Simulation summary

MACE-MPA-0 (machine-learned potential) run on TbTlS2 (terbium thallium sulfide) [#166] finished: volume = 26.8 Å^3/atom
DFT (PBEsol) run on Na2InGaTe4 (sodium indium gallium telluride) [#38] finished: volume = 35.6 Å^3/atom
rev-vdW-DF2 run on N [#71], external pressure of 1.5 GPa (remark: doubtful: two programs disagree under rev-vdW-DF2) finished: volume = 17.0 Å^3/atom
SCAN run on ThSeF2 [#59] finished: volume = 17.2 Å^3/atom
PET-OMAD-S (machine-learned potential) run on Zr4HfC4 (zirconium hafnium carbide) [#87] finished: volume = 14.1 Å^3/atom
hybrid DFT (HSE06) run on CsCdCoH6 [P312], at 3 GPa finished: volume = 12.8 Å^3/atom
DFT (r2SCAN) run on intermetallic TiPt2Al5 [#139], [100] axis strained uniaxially by -2.4% finished: volume = 15.0 Å^3/atom
WC run on BaSnZr2O6 (barium tin zirconium oxide) [#38] finished: volume = 14.6 Å^3/atom
SevenNet-0 (machine-learned potential) run on PbHfSe3 (lead hafnium selenide) [#221] finished: volume = 27.9 Å^3/atom
DFT (r2SCAN) run on intermetallic AuAg8 [#139], ε_biax = +1% in the (001) plane finished: volume = 17.4 Å^3/atom
SevenNet-l3i5 (machine-learned potential) run on InPbTeF [#129] finished: volume = 26.7 Å^3/atom
revTPSS run on Cr2GaC MAX phase, ε_biax = -3% in the (0001) plane finished: volume = 10.4 Å^3/atom